Calculated properties

CaInFeF6 (space group P312); r²SCAN; lowest q = 0 optical phonon frequency ν<sub>opt</sub> (minus sign if imaginary) 47.22 cm^-1
Li2AlO2F (space group P-3m1); GGA-PBEsol; lowest q = 0 optical phonon frequency ν<sub>opt</sub> (minus sign if imaginary) 153.8 cm^-1; orientationally averaged electronic relative permittivity ε<sub>r</sub>,∞ 2.751; isotropic average of the lattice thermal conductivity tensor at 300 K 14.42 W/m·K; lattice thermal conductivity κ<sub>⊥</sub> (normal to c) at 300 K 18.20 W/m·K; c-axis phonon thermal conductivity κ<sub>ph</sub> at T = 300 K 6.863 W/m·K; average lattice thermal conductivity of the isotopically pure crystal at 300 K 14.66 W/m·K
orthorhombic FeReB<sub>2</sub> (space group Amm2), same cell size and shape as MnFeB<sub>2</sub>; SevenNet-l3i5 (machine-learned potential); lowest q = 0 optical phonon frequency ν<sub>opt</sub> (minus sign if imaginary) 133.0 cm^-1
trigonal GaNbN<sub>2</sub> (space group P3m1); PET-MAD-S 1.6 (machine-learned potential); lowest q = 0 optical phonon frequency ν<sub>opt</sub> (minus sign if imaginary) 128.8 cm^-1
tetragonal Au<sub>2</sub>CaO<sub>4</sub> (space group I4<sub>1</sub>/a); r²SCAN; lowest q = 0 optical phonon frequency ν<sub>opt</sub> (minus sign if imaginary) 106.8 cm^-1; isotropic average of the lattice thermal conductivity tensor at 300 K 11.62 W/m·K; lattice thermal conductivity κ<sub>⊥</sub> (normal to c) at 300 K 11.13 W/m·K; c-axis phonon thermal conductivity κ<sub>ph</sub> at T = 300 K 12.62 W/m·K; average lattice thermal conductivity of the isotopically pure crystal at 300 K 11.66 W/m·K
NbGa (space group Cmcm); GGA-PBEsol; lowest q = 0 optical phonon frequency ν<sub>opt</sub> (minus sign if imaginary) 96.03 cm^-1
Mn2Fe3 (space group C2/m); HSE (remark: doubtful); lowest q = 0 optical phonon frequency ν<sub>opt</sub> (minus sign if imaginary) 15.34 cm^-1
SbNO (space group Cc), +0.5% biaxial strain in the (001) plane; GGA-PBEsol; lowest q = 0 optical phonon frequency ν<sub>opt</sub> (minus sign if imaginary) 128.9 cm^-1; orientationally averaged electronic relative permittivity ε<sub>r</sub>,∞ 4.360; long-wavelength refractive index n<sub>∞</sub> averaged over polarisation directions 2.088
tetragonal Ni<sub>2</sub>SrAs<sub>2</sub> (space group I4/mmm), ε<sub>biax</sub> = +3% in the (100) plane, all other strains zero; r²SCAN; lowest q = 0 optical phonon frequency ν<sub>opt</sub> (minus sign if imaginary) -39.98 cm^-1
rhombohedral Zn<sub>2</sub>STe (space group R3m); HSE; lowest q = 0 optical phonon frequency ν<sub>opt</sub> (minus sign if imaginary) 37.76 cm^-1
hexagonal MoN<sub>2</sub> (space group P-6m2), -3% equibiaxial strain in (0001); PET-MAD-S 1.6 (machine-learned potential); lowest q = 0 optical phonon frequency ν<sub>opt</sub> (minus sign if imaginary) 546.1 cm^-1; isotropic average of the lattice thermal conductivity tensor at 300 K 218.8 W/m·K; lattice thermal conductivity κ<sub>⊥</sub> (normal to c) at 300 K 211.0 W/m·K; c-axis phonon thermal conductivity κ<sub>ph</sub> at T = 300 K 234.5 W/m·K; average lattice thermal conductivity of the isotopically pure crystal at 300 K 300.6 W/m·K
orthorhombic GaVTa (space group Imma); MACE-MPA-0 (machine-learned potential); lowest q = 0 optical phonon frequency ν<sub>opt</sub> (minus sign if imaginary) 87.38 cm^-1